First-principles data

1. YLaMg, (100) slab, about 8 Å thick, with cadmium in place of the outermost magnesium: HSE06 hybrid DFT E_vac − EF 3.1 eV
2. ZnNiHfMg (space group F-43m), (110) facet, 6.7-Å-thick slab: HSE06 hybrid DFT E_vac − EF 4.0 eV
3. Ag2Ba4N, (010) slab, slab thickness of about 12 Å, indexed in the ordered cell, Ba atoms nearest the surface replaced with Sr: GAM E_vac − EF 2.5 eV
4. Zn2Au2Pd (space group R-3m), (10-11) facet, 10.8-Å-thick slab: HISS E_vac − EF 4.1 eV